How well do first-principles methods describe K3BAs2 (C2/c)?

Density: calculated: r2SCAN+rVV10 2.54 g/cm³; r²SCAN 2.48 g/cm³; PBE 2.41 g/cm³; HSE06 2.437 g/cm³; rev-vdW-DF2 2.52 g/cm³ | expt.: 2.468 g/cm³ (monoclinic, calculated from X-ray cell); 2.464 g/cm³ (monoclinic, calculated from X-ray cell)